First-principles data

According to r2SCAN meta-GGA, interstitially incorporated Be in amorphous Ru$_{72}$B$_{28}$ (relaxed from the largest voids, site-averaged) (remark: a learned potential made the glass) has a magnetic moment of Be at the easiest hop's saddle of 0 μB and a nearest-neighbour distance of Be at the saddle point of the lowest-barrier hop of 2.05 Å.